Calculated properties

| formula | system | method | zero-point energy [eV] |
|---|---|---|---|
| gaseous IrO3 | name: iridium trioxide | ωB97X-D3(BJ) | 0.217 |